According to DFT-PBEsol, Rh4MnTi5 (P4/mmm, no. 123) has a calculated Eg of 0.00 eV.
According to DFT-HSE06, the Mn4Cr3(0 0 1) surface (I4/mmm, no. 139) (thickness t = 9.7 Å) has a calculated Eg of 0.00 eV.
According to DFT-HSE06, a (100) film of Co2PtSi2 (about 13 Å thick (on the ordered crystal's own axes), with Ru for the outermost Co) has a calculated Eg of 0.00 eV.
According to SOGGA, Ga5Co2La (Immm, no. 71) has a calculated Eg of 0.00 eV.